r²SCAN run on Ti solute at the bcc Mo Σ17(530)[001] STGB, replacing Mo, 1.15 solute atoms per nm² (remark: the solute's site lies off the boundary plane) finished: minimum Ti-Mo internuclear distance = 2.68 angstrom, Bader charge on the titanium solute = 1.22 e, expansion normal to the boundary relative to the clean boundary = 0.00 angstrom